- intermetallic PtIn₂ (Fm3̄m, cubic), [110] axis strained by +2.25%, remaining dimensions unchanged: MACE-MPA-0 (machine-learned potential) E(ε) − E(0) 4.149 meV atom⁻¹, σ (uniaxial, tension positive) 2.538 GPa
- Sb₄O₂S₂TeSe (Cm, monoclinic), ε_[010] = +1%, uniaxial: PET-OMat-S+D3(BJ) (machine-learned potential) (remark: without LO-TO splitting) highest optical phonon frequency at Γ 564 1/cm
- Ba2ScAlO5 (Imma): PBEsol atomic volume 14.6 A^3/atom
- Ba2HFCl2 (P-4m2): PBEsol conduction-band effective mass 0.56 m0
- ordered Mg₀.₂₅Zn₀.₇₅Se (P4̄m2, tetragonal): PBEsol hole effective mass m_h* harmonically averaged over directions 0.285 m0, polycrystalline shear modulus in the Voigt-Reuss-Hill approximation 23.75 GPa, VRH-averaged elastic modulus E 62.94 GPa, second-order elastic constant C11 100.1 GPa, second-order elastic constant C12 29.48 GPa
- LiCdInSe₃ (lithium cadmium indium selenide) (Cm, monoclinic), (001) biaxial strain, ε = +2.4%: LDA atomic volume 26.0 A^3/atom
- Ca3AlGa2Si2NbO14 (C2): PBEsol v_t (polycrystal) 3.121 km s⁻¹, Debye temperature from elastic wave velocities 454.9 K
- Mg₃V₂O₈ (magnesium orthovanadate) (Cmce, orthorhombic), (100) biaxial strain, ε = +0.5%: PBEsol E(ε) − E(0) 0.409 meV atom⁻¹, half-trace of the in-plane stress tensor (compression negative) 1.178 GPa
- intermetallic LaPt₄Al₃ (R3̄m, rhombohedral), (112̄0) biaxial strain, ε = +1.5%: r2SCAN atomic volume 18.0 A^3/atom
- Ti₂PtS₂Se₄ (P3m1, trigonal): GAM electronic density of states near the Fermi level (within about 0.2 eV) 0.299 states/eV per atom
- Ga₄Ge₂TeSe (I4̄, tetragonal): HSE06 E_f -0.29 eV/atom
- intermetallic Nb₃IrNi₂ (P4/mmm, tetragonal): optB88-vdW electronic density of states near the Fermi level (within about 0.4 eV) 0.947 states/eV per atom
- Li5NI2 (Immm): HSE06 conduction-band effective mass 0.43 m0
- PbSi3CGe3 (Amm2): PBEsol (remark: without LO-TO splitting) highest optical phonon frequency at Γ 637 1/cm
- V₂CAl (R3̄m, rhombohedral): PBEsol (remark: without LO-TO splitting) highest optical phonon frequency at Γ 737 1/cm
- Na₃ClBr₂ (P3̄m1, trigonal), pressure: 0.5 GPa: HSE06 calculated energy gap 5.56 eV